Simulation summary

Na2W4O13 (P-1), (100) surface
functional: r2SCAN
ionisation energy: 6.55 eV

lead(II) oxide (PbO) (Imma, #74), (011) face
functional: r2SCAN
ionisation energy: 5.13 eV

GaCuTeS (010) surface (Cc, #9)
functional: r2SCAN
ionisation energy: 5.18 eV

SnSi2O5 (P21/c), (001) surface
functional: r2SCAN
ionisation energy: 5.43 eV

KB<sub>4</sub>CN<sub>3</sub> (0001) surface (P6<sub>3</sub>/mmc, #194)
functional: r2SCAN
ionisation energy: 1.36 eV

Ga3AlO6 (P21/m), (100) surface
functional: r2SCAN
ionisation energy: 7.33 eV

Na2Li3Fe5O10 (P21/m), (100) surface
functional: r2SCAN+U+rVV10
ionisation energy: 4.20 eV

CrCa<sub>3</sub>N<sub>3</sub> (010) surface (Cmcm, #63)
functional: r2SCAN
ionisation energy: 1.58 eV

Cu<sub>2</sub>SiS<sub>3</sub> (100) surface (Imm2, #44)
functional: r2SCAN
ionisation energy: 5.43 eV

MoCuCsS<sub>4</sub> (100) surface (I-4, #82)
functional: r2SCAN
ionisation energy: 5.63 eV

Rb2CaZn2Si2H10 (P-1), (010) surface
functional: r2SCAN
ionisation energy: 4.42 eV

AlF<sub>4</sub> (112) surface (I4<sub>1</sub>/amd, #141)
functional: r2SCAN
ionisation energy: 10.12 eV

scheelite thorium germanate (001) surface
functional: r2SCAN
ionisation energy: 7.02 eV

Zn<sub>2</sub>Hg<sub>2</sub>Se<sub>3</sub>S (10-2) surface (C2, #5)
functional: r2SCAN
ionisation energy: 5.84 eV

RbCsSi<sub>4</sub>O<sub>9</sub> (12-30) surface (P6<sub>3</sub>, #173)
functional: r2SCAN
ionisation energy: 3.97 eV

lutetium oxide (Lu<sub>2</sub>O<sub>3</sub>) (R-3c, #167), (01-12) face
functional: r2SCAN
ionisation energy: 4.89 eV